At the r2SCANh level, Ca₃ZnN₂O [P4/mmm, No. 123] shows a calculated Eg (direct) of 2.138 eV.
At the r²SCAN level, Ca₂ZnGa₃Al₄ [P4̄m2, No. 115] shows a volume per atom of 20 A^3/atom.
According to r²SCAN, orthorhombic LaYO3 [Pnma] (+2.4% biaxial strain in the (001) plane, other dimensions held) has a mean nearest-neighbour distance of 2.305 Å, a minimum first-shell distance around Y of 2.266 Å and a largest Y–ligand distance in the first coordination shell of 2.346 Å.
According to r²SCAN, MgZnHfTiN4 [P2/m] (+2.4% biaxial strain in the (001) plane, other dimensions held) (remark: doubtful) has a mean high-frequency relative permittivity of 9.654 and a directionally averaged long-wavelength refractive index of 3.107.
According to HSE06, ordered PbSe₁.₅S₀.₅ [Pm, No. 6] has a calculated band gap of 1.2 eV.
According to PBEsol, CaCo₂O₆ [P3̄1m, No. 162] has an incompressibility of 120 GPa.
At the r²SCAN level, zinc monoxide [P6₃mc, No. 186] ((112̄0) plane strained biaxially by -1%) (remark: without LO-TO splitting) shows a highest-frequency Γ mode without LO–TO splitting of 568 1/cm.
According to PBEsol, ordered Hg₀.₅Zn₀.₅Se [P4̄m2, No. 115] (at 3 gigapascals) has a calculated band gap of 0.0 eV.